Simulation summary

amorphous SiO2 with 4.1 OH per nm², reaction O-[C3H9Si]* + Si2Cl6 → O-Si(SiCl3)Cl2* + [C3H9Si]Cl at a full inhibitor layer of (dimethylamino)trimethylsilane (bound by SiMe3(NMe2) + H* → SiC3H9* + C2H7N; 2.8 per nm²), 1.45 nm² cell, gas at 10 Pa by transition-state theory on HSE06-D3(BJ)//r2SCAN+rVV10 (remark: not checked against measurements; an unconfirmed saddle; one patch of a glass that a learned potential made; the slab has a lower form; with estimated vibrations) -> Arrhenius activation energy of the reaction from the adsorbed state at 400 °C 2.19 eV, log10 of the first-order rate constant for reaction of the adsorbed species, in s⁻¹, at 400 °C -4.9, log10 of the reverse rate constant in s⁻¹ at 400 °C -1.3, log10 of the reaction probability per surface collision at 400 °C -18.1